DFT results

SnSi5N8 in Pm, #6 (strained +6.75% in shear between [010] and [001]) was studied in HSE06, where its calculated minimum direct band gap equals 4.797 eV, its median optical transition energy E_med equals 11.09 eV, its strain-induced change in total energy equals 14.70 meV/atom and its shear stress equals 6.189 GPa.
Within rVV10, C8H10Se4 in P2_1, #4 is found to have an enthalpy of formation of 0.04 eV atom⁻¹.
Within HLE17, LuFe2CoC in P4/mmm, #123 (at the lattice parameters of ScFe2CoC) (remark: doubtful: a control may not isolate what it is meant to, or may not be quite as described) is found to have a density of states within about 0.2 eV of the Fermi energy of 0.624 states/eV per atom and a spin polarization around the Fermi energy of -17.27 %.
Within evGW0@r²SCAN, coesite (SiO2) (biaxial ε∥ = +2%, (100) plane) is found to have a calculated band gap of 9.04 eV. As measured, unstrained SiO2 (phase not stated) has a band gap of 9.0 eV (indirect).